Simulation summary

amorphous Ga$_2$O$_3$, O atom (bonded to 3 Ga at 1.82 to 2.16 Å), undefected host, quenched structure no. 5 / LAK on r2SCAN geometries (remark: such values missed their lab check; a learned potential made the glass) / ¹⁷O quadrupole coupling constant (C_Q): -4.62 MHz